DFT results

[r2SCAN meta-GGA] tetragonal Ba2Mg4AgGe3 (P-4m2): formation energy per atom = -0.46 eV per atom
[r2SCAN meta-GGA] orthorhombic Mo2IrPt (Pmmm): formation energy per atom = -0.32 eV per atom